Computed values

- alpha-quartz silica (P3221), Cr_Si defect, total magnetization (μB): 1 for q = +1, 2 for q = 0: DD-r2SCAN (remark: such values missed their lab check) relaxation energy (charge +1, from the geometry of charge 0) 1.24 eV, Huang Rhys factor (charge +1, from the geometry of charge 0) 19, effective phonon energy (charge +1, along the +1/0 configuration coordinate) 57 meV, relaxation energy (charge 0, from the geometry of charge +1) 1.31 eV, Huang Rhys factor (charge 0, from the geometry of charge +1) 20, effective phonon energy (charge 0, along the +1/0 configuration coordinate) 57 meV
- GeSi3 (P-4m2), Pd on Si's site, an ordered alloy, on the 1c site with 4 Si neighbours at a mean 2.36 Å: r2SCAN with HSE06 band edges (remark: unreliable, as a larger cell changes the relaxation energy greatly; this method missed its lab check on levels) relaxation energy (electron capture at charge +1) 0.19 eV, mean phonon energy (electron capture at charge +1) 28 meV
- ferroelectric orthorhombic hafnium oxide, Ti_Hf defect, total magnetization (μB): 0 for q = 0, 1 for q = -1: HSE06 hybrid DFT (remark: such values missed their lab check) relaxation energy (charge 0, from the geometry of charge -1) 1.06 eV, Huang Rhys factor (charge 0, from the geometry of charge -1) 21, effective phonon energy (charge 0, along the 0/-1 configuration coordinate) 45 meV, relaxation energy (charge -1, from the geometry of charge 0) 1.12 eV, Huang Rhys factor (charge -1, from the geometry of charge 0) 23, effective phonon energy (charge -1, along the 0/-1 configuration coordinate) 43 meV
- IGZO (P2/m), Rh_Ga defect, ordered cations, spin moment of 2 μB in the 0 charge state and 1 μB in the -1 charge state: r2SCAN meta-GGA (remark: one charge would lose its carrier to a band; from an extrapolated curve; such values missed their lab check) relaxation energy (charge -1, from the geometry of charge 0) 0.82 eV, Huang Rhys factor (charge -1, from the geometry of charge 0) 34
- beta-silicon nitride (P63/m), H_i defect, total magnetic moment 0 μB for q = +1 and 1 μB for q = 0, metastable configuration at q = +1: DD-r2SCAN (remark: a lower electronic state was found; one charge is never the lowest (negative U); such values missed their lab check) relaxation energy (charge +1, from the geometry of charge 0) 4.49 eV
- silicon, Hf_i defect, total magnetization (μB): 2 for q = +2, 3 for q = +1: HISS (remark: the spin is unsure; such values missed their lab check) relaxation energy (charge +2, from the geometry of charge +1) 0.09 eV, Huang Rhys factor (charge +2, from the geometry of charge +1) 3.2, effective phonon energy (charge +2, along the +2/+1 configuration coordinate) 27 meV, relaxation energy (charge +1, from the geometry of charge +2) 0.08 eV, Huang Rhys factor (charge +1, from the geometry of charge +2) 3.0, effective phonon energy (charge +1, along the +2/+1 configuration coordinate) 28 meV
- 4H-silicon carbide, Ir_Si defect, Si_h site, net magnetic moment 1 μB when the charge is 0 and 2 μB when it is -1: r2SCAN meta-GGA (remark: such values missed their lab check) relaxation energy (charge 0, from the geometry of charge -1) 0.26 eV, Huang Rhys factor (charge 0, from the geometry of charge -1) 3.5, effective phonon energy (charge 0, along the 0/-1 configuration coordinate) 63 meV, relaxation energy (charge -1, from the geometry of charge 0) 0.27 eV, Huang Rhys factor (charge -1, from the geometry of charge 0) 3.5, effective phonon energy (charge -1, along the 0/-1 configuration coordinate) 65 meV
- α-Al2O3 (R-3c), S on O's site, net spin 0 μB at charge +2 and 1 μB at charge +1: r2SCAN meta-GGA (remark: one charge is never the lowest (negative U); a lower electronic state was found; such values missed their lab check) relaxation energy (charge +2, from the geometry of charge +1) 1.59 eV, relaxation energy (charge +1, from the geometry of charge +2) 3.38 eV
- diamond-cubic Ge (Fd-3m), Co on Ge's site, net spin 0 μB at charge +1 and 1 μB at charge 0: DD-r2SCAN (remark: may be a broken-symmetry spin state; one charge would lose its carrier to a band; this level is far from its measurements; such values missed their lab check) relaxation energy (charge +1, from the geometry of charge 0) 0.02 eV, Huang Rhys factor (charge +1, from the geometry of charge 0) 1.2, effective phonon energy (charge +1, along the +1/0 configuration coordinate) 19 meV, relaxation energy (charge 0, from the geometry of charge +1) 0.02 eV, Huang Rhys factor (charge 0, from the geometry of charge +1) 1.2, effective phonon energy (charge 0, along the +1/0 configuration coordinate) 19 meV
- gallium nitride, Ir_i defect, total magnetization (μB): 1 for q = +2, 0 for q = +1: r2SCAN meta-GGA (remark: one charge is never the lowest (negative U); such values missed their lab check) relaxation energy (charge +2, from the geometry of charge +1) 0.50 eV, Huang Rhys factor (charge +2, from the geometry of charge +1) 12, effective phonon energy (charge +2, along the +2/+1 configuration coordinate) 35 meV, relaxation energy (charge +1, from the geometry of charge +2) 0.57 eV, Huang Rhys factor (charge +1, from the geometry of charge +2) 12, effective phonon energy (charge +1, along the +2/+1 configuration coordinate) 41 meV
- hafnon (hafnium silicate), P_Si defect, total magnetization (μB): 0 for q = +1, 1 for q = 0: DD-r2SCAN (remark: one charge is never the lowest (negative U); such values missed their lab check) relaxation energy (charge +1, from the geometry of charge 0) 3.31 eV, Huang Rhys factor (charge +1, from the geometry of charge 0) 67, effective phonon energy (charge +1, along the +1/0 configuration coordinate) 47 meV, effective phonon energy (charge 0, along the +1/0 configuration coordinate) 48 meV, emission width at 0 K (hole capture at charge 0) 0.88 eV
- beta-gallium oxide (C2/m), Cr_Ga defect, at the Ga site with 6 O neighbors (average distance 2.00 Å), spin moment 1 μB in the +2 charge state and 2 μB in the +1 charge state, with the +2 charge state in a metastable structure: HSE06 hybrid DFT (remark: may be a broken-symmetry spin state; such values missed their lab check) relaxation energy (charge +2, from the geometry of charge +1) 0.70 eV, Huang Rhys factor (charge +2, from the geometry of charge +1) 15, effective phonon energy (charge +2, along the +2/+1 configuration coordinate) 35 meV, relaxation energy (charge +1, from the geometry of charge +2) 1.44 eV, Huang Rhys factor (charge +1, from the geometry of charge +2) 34, effective phonon energy (charge +1, along the +2/+1 configuration coordinate) 38 meV
- monoclinic zirconia, V_O defect, O site, CN = 3 (Zr), d_avg = 2.09 Å, M = 0 μB (q = +2), 1 μB (q = +1): HSE06 hybrid DFT (remark: such values missed their lab check) relaxation energy (charge +2, from the geometry of charge +1) 1.15 eV, Huang Rhys factor (charge +2, from the geometry of charge +1) 30, effective phonon energy (charge +2, along the +2/+1 configuration coordinate) 33 meV, relaxation energy (charge +1, from the geometry of charge +2) 1.10 eV, Huang Rhys factor (charge +1, from the geometry of charge +2) 28, effective phonon energy (charge +1, along the +2/+1 configuration coordinate) 33 meV